Simulation summary

With r2SCAN meta-GGA, we obtain for amorphous In_1Ga_5O_x (remark: a learned potential made the glass; sensitive to soft modes) an ionic part of the static dielectric constant of 8.5.

Calculations on amorphous Ga_1Zn_1O_x with r2SCAN meta-GGA (remark: a learned potential made the glass; sensitive to soft modes) yield an ionic part of the static dielectric constant of 7.5.

Calculations on amorphous In-Zn oxide (In:Zn = 1:5) with r2SCAN meta-GGA (remark: a learned potential made the glass; sensitive to soft modes) yield an ionic part of the static dielectric constant of 8.2.

Calculations on amorphous In_1Zn_1O_x with r2SCAN meta-GGA (remark: a learned potential made the glass; sensitive to soft modes) yield an ionic part of the static dielectric constant of 10.6.

With r2SCAN meta-GGA, we obtain for amorphous In_5Hf_1O_x (remark: a learned potential made the glass; not checked against measurements; sensitive to soft modes) an ionic part of the static dielectric constant of 14.0.

Calculations on amorphous InGaZnO with metal composition In:Ga:Zn = 1:3:2 in atomic ratio with r2SCAN meta-GGA (remark: a learned potential made the glass; sensitive to soft modes) yield an ionic part of the static dielectric constant of 7.9.

With r2SCAN meta-GGA, we obtain for amorphous In_5Sc_1O_x (remark: a learned potential made the glass; not checked against measurements; sensitive to soft modes) an ionic part of the static dielectric constant of 14.0.

With r2SCAN meta-GGA, we obtain for amorphous InGaZnO with metal composition In:Ga:Zn = 10:1:1 in atomic ratio (remark: a learned potential made the glass; sensitive to soft modes) an ionic part of the static dielectric constant of 10.6.